Calculated properties

| formula | space group | system | functional | result |
|---|---|---|---|---|
| InAu<sub>2</sub>Al<sub>2</sub>P<sub>5</sub> | #20 | at the lattice parameters of InGa<sub>2</sub>Al<sub>2</sub>P<sub>5</sub> | optPBE-vdW | density of states within about 0.4 eV of the Fermi level 0.407 states/eV per atom |
| ordered CaSi<sub>0.25</sub>Ge<sub>0.75</sub> | #8 | at the lattice parameters of Sr<sub>4</sub>SiGe<sub>3</sub> | r²SCAN | elastic Debye temperature 304.3 K |
| C<sub>5</sub>H<sub>5</sub>BO<sub>4</sub> | #14 | (001)-plane biaxial strain: +2.4% | rVV10 | calculated band gap 2.42 eV |
| YGaCO | #166 | - | SevenNet-0 (machine-learned potential) | lowest optical phonon at the zone centre (negative if imaginary) 78.59 cm⁻¹ |